compound  symmetry  case  functional  volume [Å³/atom]
triclinic CdHg₅S₂Se₄  P1, triclinic  +1% biaxial strain parallel to (001)  DFT-PBEsol  27.8
tetragonal LaCoSb₂  P4/nmm, tetragonal  -  DFT-r2SCAN  24.7
tetragonal K₂BaTa₂O₇  I4/mmm, tetragonal  -  MACE-MPA-0 (machine-learned potential)  15.3
rhombohedral SrCaBr₂  R3̄m, rhombohedral  uniaxially strained by +1.5% along [11̄00]  BLYP  42.0
Na2LaO6I  R-3  +1% biaxial strain in the (11-20) plane  r²SCAN+rVV10  13.9
rhombohedral InGa₃P₂As₂  R3m, rhombohedral  -  WC  23.2
monoclinic Ni₂PtB₃  C2/m, monoclinic  -  DFT-r2SCAN  9.7
monoclinic Sr₃CaSe₈  P2, monoclinic  uniaxially strained by +2.4% along [001]  DFT-HSE06  28.7
Ti6Mo3WAl2  I4mm  -  DFT-r2SCAN  16.0
trigonal MoPt₂Au₂  P3̄m1, trigonal  uniaxially strained by +2% along [11̄00]  DFT-r2SCAN  16.3
monoclinic ScAlN₂  C2/m, monoclinic  uniaxially strained by +1% along [100]  DFT-PBEsol  9.9
rhombohedral Ti₃S₃Se₂Te  R3, rhombohedral  at p = 2 GPa  HSE06+D3(BJ)  19.1